Computed values

| compound | case | functional | remark | quadrupole coupling C_Q of ¹⁷O [MHz] |
|---|---|---|---|---|
| amorphous phase of InGaZnO4 (3 K/ps quench) | O atom (bonded to 1 In, 2 Ga and 1 Zn at 1.82 to 2.40 Å), no defects, quench #2 | LAK on r²SCAN geometries | such values missed their lab check; a learned potential made the glass | 3.53 |